KPd2O3 (R-3m), mobile electrons by HSE06+SOC => S at carrier concentration 1e+18 cm⁻³ and T = 900 K -812 uV/K, S at carrier concentration 1e+19 cm⁻³ and T = 900 K -616 uV/K, S at carrier concentration 1e+20 cm⁻³ and T = 900 K -417 uV/K, S at carrier concentration 1e+21 cm⁻³ and T = 900 K -217 uV/K
Nb3B2 (P4/mbm) by r²SCAN => single-axis rms displacement u_rms (Nb, 298 K) 0.046 Å, single-axis rms displacement u_rms (B, 298 K) 0.064 Å
Sc3Zn3N (Fd-3m) by r²SCAN => λ_e-ph 0.27, Σλ_ν/λ for the three lowest phonon branches (ν = 1–3) 3 %, superconducting transition temperature 0.00 K, anisotropic superconducting transition temperature 0.12 K, γ (with electron-phonon mass enhancement) 8.5 mJ/(K² mol of formula units), density of states at the Fermi level for both spins 0.41 per eV per atom
Sr2Bi2O5 (Ima2) by r²SCAN => powder SHG coefficient 2.87 pm/V, largest second-harmonic generation d coefficient for all-parallel polarisations 4.56 pm/V, Miller's delta 0.050 pm/V
Ba2Sr2P2O (I4/mmm) by r2SCAN+SOC (remark: The undoped crystal's own electrons and holes change the coefficient by 10 μV/K or more up to 10¹⁸ per cm³ at 900 K, and the second set's often at heavier doping and lower temperature too. Those values hang on the gap, and on giving electrons and holes the same relaxation time. r2SCAN usually makes a gap too narrow. HSE06 gives these bands a gap of 1.19 eV) => intrinsic carrier density at 600 K 6.4e+15 per cm³, intrinsic carrier density at 900 K 2.7e+17 per cm³
Ho2CuB4O10 (P2_1/c), at 300 K by r²SCAN => phonon thermal conductivity (κ_ph) 7.6 W m⁻¹ K⁻¹, phonon thermal conductivity of the isotopically pure crystal 7.7 W m⁻¹ K⁻¹, lattice thermal conductivity κ_L for 100 nm grains 4.5 W m⁻¹ K⁻¹, phonon thermal diffusivity 2.8 mm²/s, C_V 2.73 MJ/(m³ K), specific-heat-weighted anharmonic phonon linewidth in percent of frequency 1.2
tungsten dioxydichloride (Pmc2_1) by r2SCAN and r2SCAN+rVV10 => max. polar LO freq. 1002 cm^-1
Ba5Gd8Zn4O21 (I4/m) by r²SCAN (remark: without LO-TO splitting) => ω_max(Γ) 584 cm^-1